Calculated properties

## H₈N₂ClF [No. 216]
SevenNet-l3i5 (machine-learned potential) results
remark: doubtful: the cell and its end members may not have kept one structure
mixing energy relative to H₄NF and H₄NCl in the P4̄3m structure: 37.01 meV atom⁻¹